Calculated properties

(101)-oriented alpha-cristobalite SiO2 with 4.9 Q3 Si-OH surface sites per nm², band of the O-H stretch of weakly hydrogen-bonded OH bonded to Si (the higher in wavenumber of 2 such; 3 modes per cell) at the reacting site before the step O-HfCl3* + Me2NNH2 → O-HfCl2(NHNMe2)* + HCl (earlier: HfCl4 binds at O-H and loses Cl as HCl), supercell cross-section 1.6 nm² by r²SCAN+rVV10 → avg. bond length (stretching bonds) 0.964 Å, axial component of the bond's Cartesian interatomic force constant 49.0 eV/Å², H-bond distance from H to the acceptor Cl or O 2.52 Å
monoclinic HfO2, Ti at the Hf position adjacent to In at the Hf position, charge 0, spin 1/2, about C1 symmetry, nucleus: Hf with 7 O at 2.03 to 2.24 Å, 3.94 Å from the atom with the most spin by r²SCAN on HSE06 geometries (remark: hardly checked against measurements for such a metal; a lower, rearranged state exists; the isotropic part lacks core polarization) → isotropic hyperfine coupling constant of ¹⁷⁷Hf -2.66 MHz, ¹⁷⁷Hf anisotropic hyperfine parameter b (A∥ = a + 2b) -0.06 MHz